Crystal & System & Functional & Remark & Result \\
\hline
magnesium monoxide & iron dopant on a magnesium site, charge state +1, 5 unpaired electrons & HSE06 (partly with r2SCAN force constants) + T-matrix & not checked against measurements; the defect's scattering is probably a little low; a weak resonance can come from the cell's size; leaves out scattering by the defect's spin or reorientation & resonance frequency for phonon scattering 6.0 THz \\
Br-covered Al(111) (3.6 Br atoms per nm² on the terrace) & etch step *AlBr + *Br → AlBr2(g) (the Al is an adatom, and takes Br from the terrace), simulation cell with a 1.10 nm² cross-section parallel to the surface & rev-vdW-DF2//r2SCAN+rVV10 & not checked against measurements; another form of the site takes a further ligand with no barrier & energy of reaction to the adsorbed products, desorption energy not included -0.38 eV \\
three-coordinated Ge defect (2 × Ge, 1 × O neighbors) near the interface of Ge(001) with Al$_{2}$O$_{3}$ & 0.3 Å into the Ge from interface 2, the lower (001) face of Ge against Al2O3, total charge 0, reaction: Ge• + H2 → Ge-H + H & r2SCAN+rVV10 + transition-state theory with a kT/h prefactor & one path at one site in one model; the released atom ends up bonded, not free; an end point may not be fully relaxed; more than one step, with one saddle converged; not checked against measurements & zero-point-corrected log10 of the reverse reaction rate in s⁻¹ at 125 °C 6.0; zero-point-corrected log10 of the reverse reaction rate in s⁻¹ at 400 °C 9.0 \\
pristine Cu(111) & surface Cu atom (bonded to 9 Cu, and to Cl of the adsorbate; level with the adsorbate-free surface's top heavy atom; one of 4 alike) beside reacted Si(nPr)Cl3 (split into C3H7Cl2Si (on Cu) and Cl (on Cu)), areal coverage of 1.14 per square nanometer & r2SCAN on r2SCAN+rVV10 geometries & other products may be lower & Q$_{Bader}$ of Cu (ground state) 0.13 e; Bader charge of Cu with the core hole (hole charge included) 0.63 e; initial-state Cu 2p3/2 CLS range over like atoms (max − min) 0.07 eV \\
reaction of [Cu(H$_{2}$O)$_{4}$]⁺ with C$_{3}$H$_{6}$NO$_{2}$⁻ in water yielding dissolved [Cu(C$_{3}$H$_{6}$NO$_{2}$)(H$_{2}$O)] plus 3 H$_{2}$O & ligand, in any protonation state: L-alaninate & ωB97M-V/SMD//B3LYP-D4 with 12 explicit outer waters & this method missed its lab check; the method's mean absolute error on like measurements is 1.8 log units & log10 of the stability constant at 25 °C 5.6; standard reaction free energy ΔG° at 25 °C -32.1 kJ mol⁻¹ \\
amorphous mixed oxide of indium, gallium and zinc in the atomic proportions 4:2:3 & O atom (bonded to 1 In and 2 Zn; 2.22 Å from the defect) at an O vacancy (charge +2; the missing O was bonded to 2 In and 2 Ga; nearest metals Ga at 2.3 Å, In at 2.3 Å, Ga at 2.6 Å, In at 2.6 Å and In at 3.4 Å) & r2SCAN & not checked against measurements; a learned potential made the glass; without the cell's charged background, about 0.2 eV higher per unit of positive charge; with the core hole its sign may differ & initial-state O 1s core-level shift (CLS) from the mean O binding energy in the defect-free film -0.23 eV; initial-state chemical shift of the O 1s XPS binding energy from the same atom's defect-free value 0.36 eV \\
the aqueous equilibrium [Ag(CN)2]⁻ + CN⁻ ⇌ [Ag(CN)3]²⁻ & ligand, in any protonation state: cyanide & LC-ωPBE-D3(BJ)/SMD//B3LYP-D4 with no outer waters & the same calculation in ωB97M-V/SMD missed its lab check; the method's mean absolute error on like measurements is 8.8 log units & log10 of the stability constant at 25 °C 2.3 \\
Σ83 (119)[1-10] symmetric tilt grain boundary in diamond-cubic Si & - & PBEsol & not checked against measurements; a lower structure may exist; may depend on the cell's size & work of separation 2.31 J/m2 \\
aluminium nitride & vacancy–hydrogen complex ($\mathrm{V_{N}}$–$\mathrm{H_{i}}$), charge -1, spin 1/2, about C1 symmetry, nucleus: Al with 3 N at 1.90 to 1.92 Å, with the most spin & DD-PBE0 on HSE06 geometries & the isotropic part lacks core polarization & ²⁷Al isotropic hyperfine coupling constant 255 MHz; axial hyperfine coupling constant b of ²⁷Al with A∥ = a + 2b 17.5 MHz \\
CH$_{3}$O/CoAl(110) with mixed Al/Co termination & - & rev-vdW-DF2 & - & sum of net atomic Bader charges over the adsorbate -0.74 e; work function change upon adsorption at one adsorbate per 0.91 nm² -0.59 eV; upper end of the adsorbate's harmonic vibrational spectrum 3019 cm-1 \\
F at the Σ5 (310)[001] symmetric tilt grain boundary in bcc Mo & interstitial, 3.19 solute atoms per nm² & r2SCAN + Landauer transport & this method missed its lab check on pure metals' clean boundaries & added area-specific resistance vs. the undoped boundary 0.341 fΩ m²; resistance-area product 1.01 fΩ m²; mean electron reflection probability 55.3 %; Landauer conductance per unit area 0.5490 ×10¹⁵ S/m² \\
atomic H coadsorbed with 6.0 preadsorbed CO per nm² on Rh(111) & 1.01 nm² of surface per periodic cell & optB88-vdW//rev-vdW-DF2 & the same calculation in rev-vdW-DF2 missed its lab check on clean surfaces & formation energy relative to H$_{2}$(g) -0.44 eV; change in adsorption energy relative to the clean surface (positive = weaker binding) 0.02 eV \\
baddeleyite-type hafnium(IV) oxide & interstitial carbon, overall spin moment 1 μB when the defect charge is -1, 0 μB when it is -2, metastable arrangement when it is -1 & HISS & one charge is never the lowest (negative U); such values missed their lab check & vertical photoluminescence energy for electron capture at charge -1 1.28 eV; vertical optical ionization energy, electron to the conduction band, initial charge state -2 3.75 eV \\
alpha-germanium(II) telluride & arsenic dopant on a tellurium site & HSE06 + a hydrogenic model with r2SCAN's band mass & spin-orbit coupling matters here, and is left out; this method missed its lab check & (0/−) defect level above the top of the valence band 0.00 eV; (0/−) defect level below the bottom of the conduction band 0.73 eV \\
splitting of surface-bound MoO(NH)Cl into surface-bound MoONCl and one hydrogen adatom on the (001) face of beta-Mo$_{2}$N terminated by molybdenum and nitrogen & - & rev-vdW-DF2 & this method missed its lab check & barrier height from the adsorbed reactant to the transition state 0.97 eV \\
elementary step *SiIOCH(CH$_{2}$N(CH$_{3}$)$_{2}$)(CH$_{3}$) → *SiOCH(CH$_{2}$N(CH$_{3}$)$_{2}$)(CH$_{3}$) + *I over NiSi$_{2}$(111) (Si-terminated) & - & harmonic transition-state theory on rev-vdW-DF2 & this method missed its lab check on barriers; close to its periodic image, so may depend on the cell's size & log10(k$_{1}$/s⁻¹), forward step, T = 200 °C 12.3; log10(k$_{1}$/s⁻¹), forward step, T = 300 °C 12.3; log10(k$_{1}$/s⁻¹), forward step, T = 400 °C 12.4; common logarithm of the rate constant of the back reaction in s⁻¹ per site, at 300 °C and unit coverages 10.6 \\